Computed values

| Crystal | System | Method | Remark | Harmonic wavenumber [cm-1] |
|---|---|---|---|---|
| α-cristobalite SiO2(101) with 4.9 single silanols per nm² | band of the bend of OH bonded to Si (mixed with the antisymmetric Si-O stretch of O bonded to two Si; the higher in wavenumber of 2 such; one mode per cell) at the reacting site after the step O-SiMe3* + SiH(NMe2)3 → O-SiH(NMe2)2* + SiMe3(NMe2) (earlier: SiMe3(NMe2) binds at O-H and loses NMe2 as HNMe2), 1.6 nm² cell | DFT-PBEsol | such values missed their lab check in r2SCAN+rVV10; the product may have lower forms | 1070 |